a-InGaZnO4 (cooling rate 3 K/ps), O atom (bonded to 2 Ga and 2 Zn; 2.75 Å from the defect) at an O vacancy holding two H (charge 0; as two H on metals; the missing O was bonded to 2 In, 1 Ga and 1 Zn; nearest metals Ga at 1.7 Å, Zn at 2.0 Å, In at 2.2 Å, In at 2.6 Å and Zn at 3.3 Å) by DFT-r2SCAN (remark: such values missed their lab check; a learned potential made the glass) -> ¹⁷O quadrupole coupling constant (C_Q) 2.70 MHz, η_Q 0.69
dried amorphous SiO2, with strained, exposed Si and 1.4 free OH per nm², reaction SiH4 → SiH3* + H*, 1.45 nm² cell, gas at 10 Pa by transition-state theory on optB88-vdW//r2SCAN+rVV10 (remark: r2SCAN+rVV10 missed its lab check on sticking probabilities; one patch of a glass that a learned potential made; the slab has a lower form; with estimated vibrations) -> log10[k(250 °C)/s⁻¹] for the adsorbed precursor state reacting 6.5
AlHCl2 adsorbed on Ru(0001) by detailed balance with unit sticking on optB88-vdW//rev-vdW-DF2 (remark: the same calculation in rev-vdW-DF2 missed its lab check on binding energies) -> log10(k_des/s⁻¹) at 200 °C -12.9, log10(k_des/s⁻¹) at 300 °C -7.8, log10(k_des/s⁻¹) at 400 °C -4.2
Si, germanium-vacancy complex (Ge_Si–V_Si), charge -1, spin 3/2, about C3v symmetry, nucleus: Si with 4 Si at 2.36 to 2.37 Å, 3.94 Å from the atom with the most spin, mean of 3 alike by DD-PBE0 on HSE06 geometries (remark: the ground state is unsure) -> integrated spin magnetization in the atom's Voronoi volume 0.034 electrons